* BaCuMnSe₃(110) slab (Cmcm), 3.8 Å film: r2SCAN average nearest-neighbor distance 2.493 Å, film thickness measured between the outermost atomic centers 2.686 Å, minimum atomic pair distance r_min 2.316 Å
* LuMoO₄Cl(001) slab (P1̄), 13.0 Å film: HSE06 average nearest-neighbor distance 1.927 Å, film thickness measured between the outermost atomic centers 14.95 Å, minimum atomic pair distance r_min 1.737 Å
* Ti₂As(001) slab (Pnma), 12.2 Å film: r2SCAN average nearest-neighbor distance 2.562 Å, film thickness measured between the outermost atomic centers 10.44 Å, minimum atomic pair distance r_min 2.524 Å
* InAlN₂(010) slab (Pna2₁), 13.3 Å film: HSE06 average nearest-neighbor distance 1.921 Å, film thickness measured between the outermost atomic centers 11.87 Å, minimum atomic pair distance r_min 1.779 Å
* Cs₂AuBr₇(100) slab (I4/mmm), 15.9 Å film: HSE06 average nearest-neighbor distance 2.762 Å, film thickness measured between the outermost atomic centers 15.73 Å, minimum atomic pair distance r_min 2.443 Å
* LiMgPtSb(110) slab (F4̄3m), 6.9 Å film: r2SCAN average nearest-neighbor distance 2.679 Å, film thickness measured between the outermost atomic centers 7.555 Å, minimum atomic pair distance r_min 2.630 Å
* CdHg₂SeTe₂(010) slab (Cmc2₁), 7.8 Å film: r2SCAN average nearest-neighbor distance 2.678 Å, film thickness measured between the outermost atomic centers 5.799 Å, minimum atomic pair distance r_min 2.552 Å
* YAu₂In, (112̄0)-oriented film, about 9 Å thick (on the ordered crystal's own axes), with Pt for the outermost Au: PBEsol average nearest-neighbor distance 2.767 Å, distance between the outermost atomic planes 7.480 Å, dNN between a substituted site and the rest of the film 2.713 Å
* VWGe₄(110) slab (P4/mmm), 9.3 Å film: r2SCAN average nearest-neighbor distance 2.620 Å, film thickness measured between the outermost atomic centers 7.203 Å, minimum atomic pair distance r_min 2.562 Å
* Hf₂ZrS₄Se₂ (C2), atomically thin sheet, 1 layer: HSE06+D3 average nearest-neighbor distance 2.564 Å, distance between the outermost atomic planes 3.211 Å, cell length a 6.367 Å, b-axis lattice constant 11.02 Å
* Ca6Mg5Al (Immm), (100) surface, 8.2 Å film: r2SCAN average nearest-neighbor distance 3.282 Å, film thickness measured between the outermost atomic centers 5.677 Å, minimum atomic pair distance r_min 3.169 Å
* Bi₂Sb₂Te₃(112̄0) slab (R3̄m), 6.6 Å film: r2SCAN average nearest-neighbor distance 2.920 Å, film thickness measured between the outermost atomic centers 4.499 Å, minimum atomic pair distance r_min 2.834 Å
* La₂CoSi(112̄0) slab (R3m), 8.1 Å film: r2SCAN average nearest-neighbor distance 2.523 Å, film thickness measured between the outermost atomic centers 6.428 Å, minimum atomic pair distance r_min 2.321 Å
* Pt₂Se₃Te (C2/m), atomically thin sheet, 1 layer: r2SCAN+rVV10 average nearest-neighbor distance 2.533 Å, distance between the outermost atomic planes 3.212 Å, cell length a 3.752 Å, b-axis lattice constant 12.97 Å
* ZrTi₂Te₆ (P3̄1m), atomically thin sheet, 2 layers: r2SCAN+rVV10 average nearest-neighbor distance 2.797 Å, distance between the outermost atomic planes 10.18 Å, average interlayer spacing 6.721 Å
* MgYZn(101̄0) slab (P6̄2m), 19.3 Å film: r2SCAN average nearest-neighbor distance 2.884 Å, film thickness measured between the outermost atomic centers 18.05 Å, minimum atomic pair distance r_min 2.761 Å
* Ir₄Rh₅Ni(110) slab (P4/mmm), 3.8 Å film: r2SCAN average nearest-neighbor distance 2.520 Å, film thickness measured between the outermost atomic centers 1.842 Å, minimum atomic pair distance r_min 2.463 Å
* LaRu2GeN (Cmcm), (100) surface, 7.9 Å film: r2SCAN average nearest-neighbor distance 2.148 Å, film thickness measured between the outermost atomic centers 6.083 Å, minimum atomic pair distance r_min 1.801 Å
* La6GaSn2, (10-10) film, about 7 Å thick (on the ordered crystal's own axes), with Ce for the outermost La: PBEsol average nearest-neighbor distance 3.098 Å, distance between the outermost atomic planes 4.894 Å, dNN between a substituted site and the rest of the film 3.123 Å
* CaSn₂Bi₂(101̄1) slab (R3̄m), 11.6 Å film: r2SCAN average nearest-neighbor distance 2.985 Å, film thickness measured between the outermost atomic centers 11.79 Å, minimum atomic pair distance r_min 2.816 Å
* Hf₂RuSi₂(100) slab (P4/mbm), 15.6 Å film: r2SCAN average nearest-neighbor distance 2.540 Å, film thickness measured between the outermost atomic centers 14.63 Å, minimum atomic pair distance r_min 2.416 Å
* Ta₂Nb₅(0001) slab (R3̄m), 13.3 Å film: r2SCAN average nearest-neighbor distance 2.732 Å, film thickness measured between the outermost atomic centers 11.66 Å, minimum atomic pair distance r_min 2.566 Å
* Ca₂Sn₂AsP(110) slab (P4mm), 8.9 Å film: r2SCAN average nearest-neighbor distance 2.630 Å, film thickness measured between the outermost atomic centers 6.230 Å, minimum atomic pair distance r_min 2.449 Å
* SrLaCuTe₃(010) slab (P2₁/m), 4.4 Å film: HSE06 average nearest-neighbor distance 2.848 Å, film thickness measured between the outermost atomic centers 3.745 Å, minimum atomic pair distance r_min 2.567 Å
* Ba₂SrB₂O₆(100) slab (C2/m), 8.5 Å film: HSE06 average nearest-neighbor distance 1.717 Å, film thickness measured between the outermost atomic centers 8.010 Å, minimum atomic pair distance r_min 1.345 Å
* Ca₂Pd₂Au₃(001) slab (C2/m), 6.4 Å film: r2SCAN average nearest-neighbor distance 2.749 Å, film thickness measured between the outermost atomic centers 5.671 Å, minimum atomic pair distance r_min 2.712 Å
* Ca₃Mg₄Sc(110) slab (P4/mmm), 10.7 Å film: r2SCAN average nearest-neighbor distance 3.220 Å, film thickness measured between the outermost atomic centers 8.564 Å, minimum atomic pair distance r_min 2.971 Å
* MoCoNi(112̄0) slab (P3m1), 3.9 Å film: PBEsol average nearest-neighbor distance 2.356 Å, film thickness measured between the outermost atomic centers 2.437 Å, minimum atomic pair distance r_min 2.218 Å
* Mg₂ZrRh(100) slab (I4/mmm), 4.3 Å film: r2SCAN average nearest-neighbor distance 2.691 Å, film thickness measured between the outermost atomic centers 2.850 Å, minimum atomic pair distance r_min 2.504 Å
* BaPt₂InSn(010) slab (P2₁/m), 9.3 Å film: r2SCAN average nearest-neighbor distance 2.782 Å, film thickness measured between the outermost atomic centers 7.644 Å, minimum atomic pair distance r_min 2.650 Å
* AgAsO₃(110) slab (C2/m), 8.2 Å film: PBEsol average nearest-neighbor distance 1.886 Å, film thickness measured between the outermost atomic centers 7.683 Å, minimum atomic pair distance r_min 1.698 Å
* molybdenum(III) oxide (Mo₂O₃), (101̄1)-oriented film, about 10 Å thick, with S for the outermost O: PBEsol average nearest-neighbor distance 2.034 Å, distance between the outermost atomic planes 11.09 Å, dNN between a substituted site and the rest of the film 2.340 Å